Q: What does HSE03 give for zinc selenide (ZnSe) (+2% biaxial strain in the (110) plane)?
A: The theoretical smallest valence-to-conduction band gap at the same k-point is 2.057 eV.
Experiment gives unstrained ZnSe (F-43m) a band gap of 2.8 eV (0 K).